First-principles data

Crystal; Space group; Case; Functional; Remark; Distance from the vacant site to Se (the 4 nearest Se) [Å]
zinc-blende ZnSe; F-43m; vacancy on Zn's site, charge -2; HSE06 hybrid DFT; "a lower structure may have been missed; this charge state may not be the stable one"; 2.35